[HISS] orthorhombic perovskite barium titanium oxide, substitutional Ir impurity at the Ti site, 1 in every 6 substituted (remark: doubtful): computed widest gap in the density of states around EF = 2.294 eV [experiment: undoped BaTiO3 (P4mm): band gap = 3.23 eV]
[r2SCAN+SOC] Ag2Zn3Ga2 (C2/m): near-Fermi-level density of states (DOS, window half-width ≈ 0.2 eV) = 0.275 states/eV per atom
[HSE06+D3(BJ)] Ti2PS2 (R-3m), substitutional vanadium impurity at the Ti site, 1 in every 14 substituted: near-Fermi-level density of states (DOS, window half-width ≈ 0.4 eV) = 0.289 states/eV per atom, DOS spin polarization near EF = -1.70 %, total spin moment ms of the cell = 2.833 μ_B, highest spin moment of any atom = 2.083 μ_B
[HSE06] LaRhSi (001) (P2_13), 6.3 Å thin film: near-Fermi-level density of states (DOS, window half-width ≈ 0.2 eV) = 0.414 states/eV per atom
[HSE06] Hf2CoAu (010) (P2_1/m), 4.2 Å thin film (remark: doubtful: it includes the strain energy of another functional's geometry): surface energy per unit area = 1.9 J/m^2
[PET-OMat-S (machine-learned potential)] Ti2WTa2C5 (R3m), neutral C vacancy defect (next to 3 Ta and 3 W), 40-atom host supercell, chemical potentials taken from the elemental phases: formation energy E_f = -0.6 eV
[HSE06] Mn4GaAl (Cmmm): computed band gap = 0.0 eV
[r2SCAN+rVV10] Co(dca)2 (P4_2/mnm): absorption edge at α = 10 μm⁻¹ = 2.597 eV, reflectivity at 589 nm = 11.37 %, refractive index at a wavelength of 589 nm = 2.017, imaginary part of the refractive index at 589 nm = 0.028, refractive index at a wavelength of 193 nm = 2.088, imaginary part of the refractive index at 193 nm = 1.483
[MS1] Sr6N2OF3 (010) (C2/m), 11.1 Å thin film: vacuum work function = 2.8 eV
[LDA] Zn8SeTe7 (Cm), neutral Te vacancy (site 2 of 5), 32-atom cell, from the pure elements (remark: doubtful: it includes the strain energy of another functional's geometry): formation energy E_f = 3.4 eV
[TM] 2H-germanium: near-Fermi-level density of states (DOS, window half-width ≈ 0.4 eV) = 0.060 states/eV per atom
[PET-OMat-S (machine-learned potential)] CsRbMg2P2 (P4mm): mixing energy relative to CsMgP and RbMgP in the P4/nmm structure = 2.627 meV atom⁻¹
[rVV10] ZrNb2C2 (Immm), (100) surface, 9.7 Å film: near-Fermi-level density of states (DOS, window half-width ≈ 0.2 eV) = 0.467 states/eV per atom
[r²SCAN] Ba2Sr2SO3 (I4/mmm): effective mass of electrons = 0.49 m_e
[PBEsol] TaWMoSi6 (110) (I4mm), 9.1 Å thin film (remark: doubtful): near-Fermi-level density of states (DOS, window half-width ≈ 0.2 eV) = 0.519 states/eV per atom
[r2SCAN+SOC] MgScAu2Si2 (Amm2), Al substituting for Si, 1 in 8: near-Fermi-level density of states (DOS, window half-width ≈ 0.4 eV) = 0.337 states/eV per atom
[HSE06] IrIn (C2/m) (remark: doubtful: it includes the strain energy of another functional's geometry): E_f = -0.2 eV per atom
[PBEsol+D3] In2Ga4Te3S3 (Cm) (remark: doubtful: it includes the strain energy of another functional's geometry): E_f = -0.4 eV per atom
[PBEsol] Hf2ZrTaSi2 (Fmm2), substitutional Nb impurity at the Hf site, 1 in every 12 substituted: near-Fermi-level density of states (DOS, window half-width ≈ 0.4 eV) = 0.455 states/eV per atom
[HISS] Sc2HfZn6 (10-10) (P6/mmm), 12.9 Å thin film: vacuum work function = 4.3 eV
[r²SCAN] Mn4FePtNi4 (P4/m): E_f = -0.3 eV per atom
[PBEsol] Fr4Mg2SeS3 (Cm): E_f = -1.2 eV per atom
[PBEsol] Pt2SSe3, neutral S vacancy defect (site 1 of 2) in a sheet, 36-atom host supercell, chemical potentials taken from the elemental phases: formation energy E_f = 2.1 eV
[PBEsol] Fe9PtPdNi (Pm), neutral Fe vacancy defect (next to 8 Fe, 2 Ni and 2 Pt), 24-atom host supercell, chemical potentials taken from the elemental phases: formation energy E_f = 1.7 eV